Simulation summary

crystal	system	functional	remark	activation energy for defect diffusion (charge +1, 100–400 °C) [eV]	common logarithm of the pre-exponential diffusion constant D₀ in cm² s⁻¹, charge state +1, 100 to 400 °C
interstitial H in amorphous InGaZnO4 of low density (4.75 g/cm³)	168-atom sample no. 8	HISS + transition-state theory with r2SCAN prefactors	a learned potential made the glass; the activation energy is too high, to judge by measurements	1.88	-1.9